DFT results

Calculations on monoclinic LaY3O6 [Cm] with GGA-PBEsol yield a static permittivity of 22. With r²SCAN, we obtain for orthorhombic BaPtInSn2 [Imm2] a longest distance from In to its first shell of neighbours of 2.721 Å. Calculations on rhombohedral LaAuO2 [R-3m] (under biaxial strain of +0.5% in the (0001) plane) with BLYP yield a volume of 21 Å³/atom. With HSEsol, we obtain for γ-FeSi2 (under biaxial strain of -1% in the (111) plane) (remark: without LO-TO splitting) a top optical phonon of 345 cm-1. Calculations on tetragonal ordered Cd0.2Zn0.8S0.2Te0.8 [I-4] with LDA+U yield a hole mass (harmonic mean over directions) of 0.245 m_e. Calculations on tetragonal La2MnZnN [P4/mmm] with LAK yield a density of states within about 0.4 eV of the Fermi level of 0.551 states/eV per atom and a largest spin moment on one atom of 3.553 μB. With AM05, we obtain for monoclinic Rb2YBiTe4 [P2/m] (remark: doubtful) a mean electron mass of 0.22 m_e. Calculations on cubic TiMo2Ir [F-43m] with r²SCAN yield a volume of 15 Å³/atom. With rSCAN, we obtain for triclinic CaAuF5 [P-1] (under biaxial strain of -0.5% in the (001) plane) a computed band gap of 2.9 eV. With HSE06+BSE, we obtain for Al3BN4 [P-43m] (+0.5% biaxial strain in the (110) plane) a refractive index at 589 nm with excitons of 2.225. With HISS, we obtain for monoclinic Li2CoSnO4 [P2/m] a net moment of 0.4 μB/atom. Calculations on tetragonal MnNiCu2 [I4/mmm] with PBEsol+SOC yield a net moment of 1.0 μB/atom.